{"formula": "Ga4Sr3", "sg": "Immm", "xc": "r2SCAN, from the optical spectrum", "Drude plasma energy ħω_p [eV]": 2.74}
{"formula": "Sc4Zn", "sg": "I4/mmm", "xc": "r2SCAN, from the optical spectrum", "Drude plasma energy ħω_p [eV]": 3.10}
{"formula": "N4TaZr4", "sg": "I4/m", "xc": "r2SCAN+rVV10, from the optical spectrum", "Drude plasma energy ħω_p [eV]": 3.55}
{"formula": "Al6CoGa2", "sg": "P-62m", "xc": "r2SCAN, from the optical spectrum", "Drude plasma energy ħω_p [eV]": 6.44}
{"formula": "HgPbS", "sg": "Cmme", "xc": "r2SCAN+rVV10, from the optical spectrum", "Drude plasma energy ħω_p [eV]": 3.29}
{"formula": "CoO4Sr2", "sg": "I4/mmm", "xc": "r2SCAN, from the optical spectrum", "Drude plasma energy ħω_p [eV]": 2.82}
{"formula": "O2Pr2Sb", "sg": "I4/mmm", "case": "wavelength: 555, thickness: 200", "xc": "PBEsol, from the optical spectrum", "Drude plasma energy ħω_p [eV]": 4.13}
{"formula": "Al3Ti2Zn3", "sg": "Pmmm", "xc": "r2SCAN+rVV10, from the optical spectrum", "Drude plasma energy ħω_p [eV]": 4.82}
{"formula": "La2OY2", "sg": "P4/mmm", "xc": "r2SCAN+rVV10, from the optical spectrum", "Drude plasma energy ħω_p [eV]": 3.88}
{"formula": "GeSc3Te2", "sg": "Fddd", "xc": "r2SCAN, from the optical spectrum", "Drude plasma energy ħω_p [eV]": 2.98}
{"formula": "SiV2", "sg": "Pnma", "xc": "r2SCAN, from the optical spectrum", "Drude plasma energy ħω_p [eV]": 1.57}
{"formula": "B6Cr2Th", "sg": "Immm", "xc": "r2SCAN, from the optical spectrum", "Drude plasma energy ħω_p [eV]": 3.45}
{"formula": "Rh3Se8", "sg": "R-3", "xc": "r2SCAN, from the optical spectrum", "Drude plasma energy ħω_p [eV]": 2.36}
{"formula": "FeTe2Zr6", "sg": "P-62m", "xc": "r2SCAN, from the optical spectrum", "Drude plasma energy ħω_p [eV]": 2.68}
{"formula": "Hf4N6Th", "sg": "Cmcm", "xc": "r2SCAN+rVV10, from the optical spectrum", "Drude plasma energy ħω_p [eV]": 3.68}
{"formula": "beta-tungsten monoboride", "sg": "Cmcm", "xc": "r2SCAN, from the optical spectrum", "Drude plasma energy ħω_p [eV]": 7.45}
{"formula": "OSc4", "sg": "Cmce", "xc": "r2SCAN+rVV10, from the optical spectrum", "Drude plasma energy ħω_p [eV]": 2.21}
{"formula": "Ga2La3Zn", "sg": "P-3m1", "xc": "r2SCAN, from the optical spectrum", "Drude plasma energy ħω_p [eV]": 2.92}
{"formula": "CdHo4", "sg": "I4/mmm", "xc": "r2SCAN, from the optical spectrum", "Drude plasma energy ħω_p [eV]": 3.42}
{"formula": "Ge3LaNb", "sg": "P63/mmc", "xc": "r2SCAN+rVV10, from the optical spectrum", "Drude plasma energy ħω_p [eV]": 3.19}
{"formula": "Ni2P3Zr2", "sg": "C2/m", "xc": "r2SCAN, from the optical spectrum", "Drude plasma energy ħω_p [eV]": 2.60}
{"formula": "AlCaMg", "sg": "Cmcm", "xc": "r2SCAN, from the optical spectrum", "Drude plasma energy ħω_p [eV]": 4.44}
{"formula": "CGaHf2", "sg": "P63/mmc", "xc": "r2SCAN, from the optical spectrum", "Drude plasma energy ħω_p [eV]": 4.29}
{"formula": "In3La2Sn3", "sg": "P4mm", "xc": "r2SCAN, from the optical spectrum", "Drude plasma energy ħω_p [eV]": 4.50}
{"formula": "Ag3Ba2In", "sg": "Cm", "xc": "r2SCAN, from the optical spectrum", "Drude plasma energy ħω_p [eV]": 2.39}
{"formula": "DyBi", "sg": "Fm-3m", "xc": "r2SCAN, from the optical spectrum", "Drude plasma energy ħω_p [eV]": 2.29}
{"formula": "TlSr4O5", "sg": "I4/m", "xc": "r2SCAN+rVV10, from the optical spectrum", "Drude plasma energy ħω_p [eV]": 1.79}
{"formula": "P3Sc5", "sg": "P63/mcm", "case": "wavelength: 520, thickness: 10", "xc": "r2SCAN+rVV10, from the optical spectrum", "Drude plasma energy ħω_p [eV]": 2.50}
{"formula": "HfSiW", "sg": "Pnma", "xc": "r2SCAN, from the optical spectrum", "Drude plasma energy ħω_p [eV]": 3.37}
{"formula": "CrGeNb", "sg": "P-62m", "case": "wavelength: 633, thickness: 10", "xc": "PBEsol, from the optical spectrum", "Drude plasma energy ħω_p [eV]": 1.86}
{"formula": "Ca2Cu6La", "sg": "Imma", "xc": "r2SCAN, from the optical spectrum", "Drude plasma energy ħω_p [eV]": 3.53}
{"formula": "Ni5SbZn2", "sg": "Cmmm", "xc": "r2SCAN, from the optical spectrum", "Drude plasma energy ħω_p [eV]": 3.62}